formula & space group & theory & 5d orbital population per Ta atom (occupied states) & barycentre of the filled part of the Ta 5d band referenced to the Fermi energy [eV] & 3d orbital population per V atom (occupied states) & barycentre of the filled part of the V 3d band referenced to the Fermi energy [eV] & 3p orbital population per Al atom (occupied states) & barycentre of the filled part of the Al 3p band referenced to the Fermi energy [eV] \\
\hline
orthorhombic TaVAl & Imma, #74 & DFT (r2SCAN) & 4.0 & -1.76 & 4.0 & -1.45 & 2.5 & -3.11 \\